Computed values

tetragonal Er8FeGe2Sb4 (space group I-42m)
functional: DFT (PBE)
volume: 24.4 Å³/atom

AuAg2Sn (space group Amm2)
functional: PW91
volume: 19.8 Å³/atom

R8 Si (space group R-3)
functional: DFT (r2SCAN)
bulk modulus: 87 GPa
expt.: bulk modulus = 108 GPa (Si-XII (r8), pressure derivative fixed at 5, compression)

NiFe (space group C2/m), -1.6% uniaxial strain along [001]
functional: PET-OMat-S (machine-learned potential)
energy relative to the unstrained cell: 2.140 meV/atom
uniaxial stress, positive in tension: -3.760 GPa

orthorhombic GaPO4 (space group C2221)
functional: DFT (PBEsol)
mean electron mass: 0.54 m_e

rhombohedral MnCoSn2O6 (space group R3)
functional: MACE-MPA-0 (machine-learned potential)
volume: 12.2 Å³/atom

orthorhombic Ga3AlN4 (space group Pmc21)
functional: DFT (PBE)
volume: 11.5 Å³/atom

NiZnSn2 (space group P-3m1)
functional: PET-OMat-S (machine-learned potential)
volume: 19.7 Å³/atom

rhombohedral Hf2Zr3N5 (space group R-3m), +1.5% (0001) biaxial strain
functional: DFT (PBE)
lattice constant a: 3.281 Å
lattice constant c: 39.10 Å
density: 9.573 g/cm³
mean distance to the nearest neighbour: 2.285 Å
shortest distance from Zr to its first shell of neighbours: 2.303 Å
longest distance from Zr to its first shell of neighbours: 2.332 Å

rhombohedral Co3NiSi4 (space group R3), +1.5% biaxial strain in (0001), no Poisson relaxation
functional: DFT (PBEsol)
mean distance to the nearest neighbour: 2.326 Å
shortest distance from Si to its first shell of neighbours: 2.321 Å
longest distance from Si to its first shell of neighbours: 2.774 Å

tetragonal TaNbTe8 (space group P422)
functional: PET-MAD-S 1.6 (machine-learned potential)
shear modulus (Hill average): 19.36 GPa
Young's modulus (Hill average): 47.44 GPa
elastic constant C11: 70.81 GPa
elastic constant C12: 8.57 GPa
elastic constant C13: 5.36 GPa
elastic constant C33: 79.29 GPa

trigonal PbSi2C3 (space group P3m1)
functional: DFT (PBE)
volume: 13.2 Å³/atom

SrAl2ZrO6 (space group R32), at 4 GPa
functional: HSE06@PBE
calculated band gap: 5.59 eV

AlB2-type ThNi2, cell parameters taken from ThCu2
functional: DFT (PBEsol)
lowest optical phonon at the zone centre (negative if imaginary): 84.00 cm⁻¹

rhombohedral CdZn7Te8 (space group R3m), +1% (0001) biaxial strain
functional: PBE+D4
mean electron mass: 0.07 m_e

cubic Cs2LiLuCl6 (space group Fm-3m), under 1.5 GPa pressure
functional: DFT (PBE)
calculated band gap: 5.27 eV